DFT results

| compound | space group | system | method | result |
|---|---|---|---|---|
| orthorhombic B2NAs | Amm2, No. 38 | - | PBE+D3(BJ) | D_calc 3.613 g/cm3; ⟨dNN⟩ 1.582 Å; a 2.909 Å; b 6.722 Å; c lattice constant 5.197 Å; mean distance d_avg of the 3 nearest atoms from the As site 1.901 Å |
| monoclinic Cd2Si2S3Te3 | C2/m, No. 12 | - | DFT (LDA) | formation energy from the elements -0.24 eV per atom |
| monoclinic hafnium zirconate | Pc, No. 7 | uniaxial strain ε = -2.4% along [001] | DFT-PBEsol | E_strained − E_unstrained 6.720 meV/atom; axial stress under uniaxial loading (tensile positive) -7.938 GPa |
| Mn2OSe | R-3m | - | BLYP | magnetic moment 0.00 μB/atom |